DFT results

* Mn₂Co₈Al₃In₃ (Pm, No. 6): DFT-HSE06 (remark: doubtful: it includes the strain energy of another functional's geometry) ΔHf -0.1 eV atom⁻¹
* La₃InO (R-3m, No. 166), Tl at the In position (Tl_In), 1 out of 7: DFT-HSE06 substitution energy E_sub 0.2 eV